Computed values

[r²SCAN+rVV10] Si(100)-(2×1):H with one H per dimer atom, (1,3-cyclohexadiene)(p-cymene)ruthenium adsorbed, A = 1.18 nm² per cell (remark: crowded by its periodic images): supercell dipole moment change due to adsorption, positive when the positive end points to the vacuum = 0.12 e Å, ΔE_ZPE of adsorption = 0.01 eV, entropy of adsorption in the harmonic approximation at 250 °C and 1 bar = -199 J/(mol K)
[r²SCAN+rVV10] alpha-cristobalite SiO2(101) with a surface Cl concentration of 4.9 atoms nm⁻², aniline adsorbed, A = 1.63 nm² per cell: supercell dipole moment change due to adsorption, positive when the positive end points to the vacuum = -0.02 e Å, ΔE_ZPE of adsorption = 0.02 eV, entropy of adsorption in the harmonic approximation at 250 °C and 1 bar = -155 J/(mol K)
[r²SCAN+rVV10] adsorbate-free (111) surface of CoSi2 whose outermost trilayer is Si-Co-Si, H2 adsorbed, A = 1.10 nm² per cell: supercell dipole moment change due to adsorption, positive when the positive end points to the vacuum = 0.00 e Å, ΔΦ = -0.01 eV, ΔE_ZPE of adsorption = 0.01 eV, entropy of adsorption in the harmonic approximation at 250 °C and 1 bar = -38 J/(mol K)
[r²SCAN+rVV10] amorphous HfO2 with 6.7 OH per nm², butylphosphonic acid adsorbed, 1.19 nm² cell (remark: one patch of a glass that a learned potential made): supercell dipole moment change due to adsorption, positive when the positive end points to the vacuum = 0.18 e Å, ΔE_ZPE of adsorption = 0.02 eV, entropy of adsorption in the harmonic approximation at 250 °C and 1 bar = -244 J/(mol K)